DFT results

We ran PBEsol on HSE06 geometries on C on O's site next to Ge on Ga's site in beta-Ga2O3 [C2/m] (charge 0, spin 1/2, on the Ga site with 4 O at a mean 1.84 Å and the O site with 3 Ga at a mean 1.87 Å, about C1 symmetry, nucleus: Ge with 3 O at 1.79 to 1.81 Å and 1 C at 1.83 Å, part of the defect, 1.83 Å from the atom with the most spin) (remark: the isotropic part lacks core polarization) and found that its isotropic ⁷³Ge hyperfine coupling a is 27.1 MHz and its axial ⁷³Ge hyperfine coupling b (A∥ = a + 2b) is -1.41 MHz.

When ZrN (zirconium nitride) [Fm$\bar{3}$m] (pure shear stress on the (110) plane in the [001] direction) is calculated with PBEsol, the true shear stress (at 1.4% shear strain) is 1.73 GPa, the true shear stress (at 3.5% shear strain) is 4.34 GPa, the true shear stress (at 7% shear strain) is 8.82 GPa, the true shear stress (at 10.5% shear strain) is 13.7 GPa, the true shear stress (at 14% shear strain) is 18.8 GPa and the true shear stress (at 17.5% shear strain) is 23.9 GPa.

We ran r2SCAN on substitutional Mg on the Al site at the Al-core 30° Shockley partial in AlP (aluminum phosphide) [F$\bar{4}$3m] (Burgers vector 1/6⟨112⟩, line along ⟨110⟩, glide plane (111), core structure: glide set, with its core atoms paired along the line, one defect per 15.5 Å of line) (remark: this method missed its lab check in Si) and found that its binding energy to the dislocation (positive if they attract, charge 0) is 1.40 eV.

When an extra Al atom in PSG with P:Si = 1:8 (charge state +2, E$_{F}$ at midgap, averaged over the lowest-energy site of each cell) is calculated with r2SCAN+rVV10 on r2SCAN geometries (remark: not checked against measurements; the glass is a bond-switching model), the solution energy (against bulk Al) is 0.97 eV.

When a wurtzite Al$_{0.67}$Sc$_{0.33}$N(0001) film sandwiched between two Mo(110) electrodes under short-circuit boundary conditions (8 cation planes thick, ordered alloy with zigzag chains of the rarer cation, bcc Mo strained to fit the film, single domain, with Y in place of all the outermost cations at its top interface, polarized toward the top interface, planes counted from the interface that the polarization points away from) is calculated with r2SCAN+rVV10 (remark: not checked against measurements; an interface reacted), the density of states at the Fermi level in cation plane 1 is 0.041 per eV per cation, the density of states at the Fermi level in cation plane 2 is 0.0043 per eV per cation, the density of states at the Fermi level in cation plane 3 is 0.00054 per eV per cation, the density of states at the Fermi level in cation plane 4 is 0.00010 per eV per cation, the density of states at the Fermi level in cation plane 5 is 0.00041 per eV per cation and the density of states at the Fermi level in cation plane 6 is 0.0018 per eV per cation.

We ran r2SCAN on Cd hopping between interstitial positions in ZrC (zirconium carbide) [Fm$\bar{3}$m] (remark: not checked against measurements) and found that its migration barrier (in all three dimensions) is 2.84 eV, its solution energy at the highest saddle (against bulk Cd) is 10.78 eV, its energy of the true interstitial above the lowest form, where it takes a host atom's site is 1.64 eV and its migration barrier as a true interstitial, never resting on a host atom's site is 1.21 eV.

We ran r2SCAN with semicore states on an O atom (bonded to 1 Ga and 3 Zn at 1.86 to 2.12 Å) in a-Ga-Zn-O (cation ratio Ga:Zn = 1:2) (quenched structure 7, no defects) (remark: such values missed their lab check; a learned potential made the glass) and found that its quadrupole coupling C_Q of ¹⁷O is -2.77 MHz.

When a 5-atom Zn cluster on TiN(111), with a full layer of F in the places of the next N (lowest form found, unreacted with the surface) is calculated with PBEsol (remark: the same calculation in r2SCAN+rVV10 missed its lab check; a larger cell may hold a lower, longer shape; an idealized termination), the binding energy per atom against isolated adatoms (positive if bound) is 0.37 eV, the energy to detach one atom as an isolated adatom is 0.33 eV, the energy per atom relative to the bulk metal is 1.19 eV, the binding energy per atom against free atoms (positive if bound) is 0.39 eV and the energy to split into adsorbed clusters of 3 and 2 atoms is 1.16 eV.